Computed values

MoTeS/GaSe bilayer was studied in r2SCAN+rVV10 with HSE06 band edges (remark: this method failed a lab check: barrier for holes), where its VBO (GaSe − MoTeS) equals -0.138 eV.
a cubic CoSi(110)/rhombohedral Ag3AsS3(11-20) stack was studied in r2SCAN+rVV10, where its shortest interfacial contact distance equals 2.13 angstrom and its interface dipole equals 0.506 eV.
Within HSE06 + spin-orbit coupling, the junction between GeSn (12.5% Sn) and SiGe (50% Ge) grown on Si0.5Ge0.5(001) is found to have a CBO (Si0.5Ge0.5 − Ge0.875Sn0.125) of -0.105 eV, a VBO (Ge0.875Sn0.125 − Si0.5Ge0.5) of 0.779 eV and a theoretical bandgap of Si0.5Ge0.5 of 0.968 eV.
a cubic Pb(111)/monoclinic Zn2V2O7(021) stack was studied in r2SCAN+rVV10 (remark: this method failed a lab check: work of separation), where its interface separation energy equals 0.510 J/m^2.
Within r2SCAN+rVV10, a rhombohedral BaTiO3(11-20)/cubic CaO(100) stack is found to have an interface separation energy of 0.710 J/m^2, a shortest interfacial contact distance of 2.27 angstrom and an interface dipole of 0.559 eV.
BL Mn2NiSe4 was studied in r2SCAN+rVV10 (remark: this method failed a lab check: work of separation), where its separation work equals 0.466 J/m^2.
Within r2SCAN+rVV10, an orthorhombic IrSi(101)/orthorhombic YF3(010) stack (remark: this method failed a lab check: work of separation) is found to have an interface separation energy of 0.297 J/m^2.
I4/mmm Mn2Au(001) on P42/mnm Bi2MgO6(100) was studied in r2SCAN+rVV10, where its shortest interfacial contact distance equals 1.88 angstrom and its interface dipole equals -2.87 eV.